With r²SCAN, we obtain for Pt3Ni5 [R3m] a mean density of states in a window of roughly ±0.2 eV centred on EF of 0.865 states/eV per atom, a spin polarisation of the electronic states near the Fermi level of -62.22 % and a maximum atom-resolved spin moment of 1.042 μ_B.
With HISS, we obtain for AgCdInS3 [No. 8] a calculated lowest direct bandgap of 1.730 eV.